DFT results

At the r2SCAN with spin–orbit coupling level, hole-type charge carriers in Sr4SbAsO (space group I4mm) shows a Seebeck coefficient α for a doping density of 1e+18/cm³ at 600 K of 568 μV/K, a Seebeck coefficient α for a doping density of 1e+19/cm³ at 600 K of 371 μV/K, a Seebeck coefficient α for a doping density of 1e+20/cm³ at 600 K of 186 μV/K and a Seebeck coefficient α for a doping density of 1e+21/cm³ at 600 K of 63 μV/K.
At the r2SCAN with spin–orbit coupling level, electrons as charge carriers in CuInSeS (space group I212121) (remark: The undoped crystal's own electrons and holes change the coefficient by 10 μV/K or more up to 10¹⁸ per cm³ at 600 K and up to 10¹⁹ at 900 K, and the second set's often at heavier doping and lower temperature too. Those values hang on the gap, and on giving electrons and holes the same relaxation time. r2SCAN usually makes a gap too narrow. HSE06 gives these bands a gap of 0.97 eV) shows a Seebeck coefficient α for a doping density of 1e+18/cm³ at 600 K of -140 μV/K and a Seebeck coefficient α for a doping density of 1e+19/cm³ at 600 K of -105 μV/K.